At the CCSD(T)//ωB97X-D3(BJ) level, the gas-phase dissociation Sb(SiMe3) → Sb + SiMe3 (remark: not checked against measurements) shows a bond dissociation energy D_0 of 2.21 eV.